Simulation summary

Crystal & Symmetry & Functional & Enthalpy of formation [eV per atom] \\
\hline
Rb2LiNd(BO3)2 & Pbcm & r2SCAN meta-GGA & -2.71 \\
Ti2VMo & F-43m & r2SCAN meta-GGA & -0.01 \\
TiMoGe & Pnma & r2SCAN meta-GGA & -0.51 \\
HfPt2 & Cmcm & r2SCAN meta-GGA & -1.11 \\
MnCu8Ga2 & C2/m & r2SCAN meta-GGA & -0.06 \\
Ba2Ag2Al & C2/c & r2SCAN meta-GGA & -0.25 \\
BiAl2Te4 & P4/nnc & r2SCAN+rVV10 & -0.47 \\
C22H24N4O8 & P-1 & r2SCAN+rVV10 & -0.37 \\
Li3YSc2Se6 & C2/m & r2SCAN meta-GGA & -1.87 \\
PdSn4As2 & C2/m & r2SCAN+rVV10 & -0.14 \\
RbKLiI3 & C2/m & r2SCAN+rVV10 & -1.53 \\
Ti5FeIr6 & Immm & r2SCAN meta-GGA & -0.86 \\
Fe7Ge3 & C2/m & r2SCAN meta-GGA & -0.01 \\
C14H10Br2CoN2S2 & P2/c & r2SCAN+rVV10 & -0.05 \\
ScMg2Cu3 & P4/mmm & r2SCAN meta-GGA & -0.13 \\
Ag8As & I4/mmm & r2SCAN meta-GGA & 0.05 \\
MnCrWO6 & P-1 & r2SCAN+U & -2.14 \\
Sr2Sn3Bi3 & P-62m & r2SCAN+rVV10 & -0.43 \\
Sc2Ni & Pnma & r2SCAN meta-GGA & -0.34 \\
Na3PuI6 & C2 & r2SCAN+rVV10 & -1.44 \\
KAg2SbSe4 & I-42m & r2SCAN+rVV10 & -0.43 \\
Bi2SnO5 & Pnma & r2SCAN meta-GGA & -1.44 \\
Na3Tl3CoBr8 & R-3m & r2SCAN+U+rVV10 & -1.19 \\
C6H3CsN2O6 & P-1 & r2SCAN+rVV10 & -0.47 \\
Ba4ZnBi4 & P42/nmc & r2SCAN+rVV10 & -0.92 \\
Sr6AsP2N & P21/c & r2SCAN+rVV10 & -1.13 \\
LaNiPdAl & P-3m1 & r2SCAN meta-GGA & -0.69 \\
BiHfGe2O8 & I-4m2 & r2SCAN meta-GGA & -2.07 \\
Na2LiHoCl6 & R3 & r2SCAN+rVV10 & -2.36 \\
SrSc2Se4 & P2/m & r2SCAN+rVV10 & -2.08 \\
Rb2UBr5 & Pnma & r2SCAN+U & -1.96 \\
PuTe2Se & Cmcm & r2SCAN+rVV10 & -1.14 \\